Simulation summary

r2SCAN predicts that rhombohedral Ca3Ag2In7 (space group R-3m) has an interband ε2 (0.5 eV) of 86, an interband ε2 (0.75 eV) of 50, an interband ε2 (1 eV) of 43, an interband ε2 (1.25 eV) of 30, an interband ε2 (1.5 eV) of 23 and an interband ε2 (2 eV) of 19.